Computed values

Calculations on interfacial diffusion of Mg along the N-terminated Cu(111)–TiN(111) coincidence boundary (4:3 coincidence cell, rotation angle 30°, TiN strained by -2.4% and -2.4%) with PBEsol (remark: the same calculation in r2SCAN missed its lab check; an idealized interface) yield a migration barrier of the pair of substitutional Mg and a vacancy on Cu sites (along [-101]) of 0.80 eV and a migration barrier of the pair of substitutional Mg and a vacancy on Cu sites (along [1-21]) of 0.80 eV.